| Crystal | Symmetry | Functional | Theoretical least direct gap [eV] |
|---|---|---|---|
| cesium hexafluorobismuthate (CsBiF6) | R-3 | HSE06 hybrid DFT | 5.56 |